DFT results

transition-state theory on r2SCAN+rVV10 run on amorphous HfO2 film surface with an areal OH density of 6.7/nm², reaction C4H11O3Si* + H* → C4H10 + H2O3Si* at a full inhibitor layer of butyltrihydroxysilane (bound by Si(nBu)(OH)3 + OH* → SiC4H11O3* + H2O; 4.2 per nm²), 1.19 nm² periodic slab model (remark: this method missed its lab check on layers' densities and losses; a higher saddle may lie on the way; one patch of a glass that a learned potential made; other bonds change too; the loss may only thin the layer; with estimated vibrations) finished: log10 of the net rate per site in s⁻¹, ignoring competing reactions (150 °C) = -21.4, log10 of the net rate per site in s⁻¹, ignoring competing reactions (250 °C) = -14.8, log10 of the net rate per site in s⁻¹, ignoring competing reactions (350 °C) = -10.3, log10 of the net rate per site in s⁻¹, ignoring competing reactions (450 °C) = -7.1
transition-state theory on ωB97M-V//r2SCAN+rVV10 run on amorphous SiO2 film surface with an areal OH density of 4.1/nm², H2O adsorbed on a full inhibitor layer of (dimethylamino)dimethyl(octyl)silane (bound by SiMe2(nOct)(NMe2) + H* → SiC10H23* + C2H7N; 2.8 per nm²), 1.45 nm² supercell, gas pressure 10 Pa (remark: r2SCAN+rVV10 missed its lab check on layers' densities and losses; one patch of a glass that a learned potential made; the reference surface relaxed to a lower form; the slab has a lower form) finished: log10 of the equilibrium fractional coverage by the intact molecule, ignoring reactions (250 °C) = -7.5
r2SCAN+rVV10 run on W(110) (clean surface), reaction WF6 → WF5* + F* at a full inhibitor layer of acetylacetone (enol) (bound by Hacac → C5H7O2* + ½ H2; 2.7 per nm²), less one molecule per cell,, 1.48 nm² periodic slab model (remark: not checked against measurements) finished: reaction energy (from the separated reactants to the adsorbed products) = -4.29 eV
rev-vdW-DF2//r2SCAN+rVV10 run on Ru(0001), with a quarter layer of O in hcp hollows (2×2), reaction Ru(EtCp)2 → C14H17Ru* + H* (by C-H scission, with the H going to the surface's O; Ru(EtCp)2 = bis(ethylcyclopentadienyl)ruthenium) at a full inhibitor layer of butanethiol (bound by BuSH → C4H9S* + ½ H2; 5.7 per nm²), 1.76 nm² cell (remark: not checked against measurements; from a constrained structure, not a true saddle; the inhibitors move aside, over an unknown barrier) finished: transition-state energy (relative to the separated reactants) = 4.71 eV, activation barrier (from the adsorbed state) = 5.16 eV, shift of the transition-state energy by the inhibitor (inhibited less uninhibited surface, each at its best site) = 5.28 eV
transition-state theory on optB88-vdW//r2SCAN+rVV10 run on bare TaN(100) (cubic, distorted), reaction Ru(acac)3 → Ru(acac)2* + acac* (Ru(acac)3 = tris(acetylacetonato)ruthenium), 1.54 nm² supercell, gas pressure 10 Pa (remark: r2SCAN+rVV10 missed its lab check on sticking probabilities; a structure isn't fully relaxed; from a constrained structure, not a true saddle; its electronic state is in doubt; the ideal slab's distortion is peculiar to this cell; with estimated vibrations) finished: log10 of the reaction probability per collision (250 °C) = 0.0
transition-state theory on rev-vdW-DF2//r2SCAN+rVV10 run on bare TiN(100), reaction MoO2Cl2 → MoO2Cl* + Cl* at a full inhibitor layer of hexafluoroacetylacetone (enol) (bound by Hhfac → C5HO2F6* + ½ H2; 2.8 per nm²), less one molecule per cell,, 1.78 nm² cell, gas at 10 Pa (remark: not checked against measurements; its electronic state is in doubt; with estimated vibrations) finished: log10 of the rate constant of the reaction from the adsorbed state in s⁻¹ (400 °C) = 7.9
rev-vdW-DF2//r2SCAN+rVV10 run on Cu(111) (clean surface), reaction Ru(C6H6)(chd) → C12H13Ru* + H* (by C-H scission; Ru(C6H6)(chd) = (benzene)(1,3-cyclohexadiene)ruthenium) at a full inhibitor layer of aniline (bound by aniline → C6H6N* + ½ H2; 5.4 per nm²), less one molecule per cell,, 1.48 nm² periodic slab model (remark: not checked against measurements; a surface atom is drawn up, over an unknown barrier) finished: reaction energy (from the separated reactants to the adsorbed products) = 2.67 eV
transition-state theory on rev-vdW-DF2//r2SCAN+rVV10 run on Si0.5Ge0.5(100)-(2×1):H (1 H per dimer atom), reaction Ge-H* + SiCl4 → Ge-SiCl3* + HCl, 1.22 nm² supercell, gas pressure 10 Pa (remark: this method missed its lab check on sticking probabilities; one random arrangement of the alloy; other bonds change too; with estimated vibrations) finished: log10 of the rate constant of the reaction from the adsorbed state in s⁻¹ (250 °C) = -3.4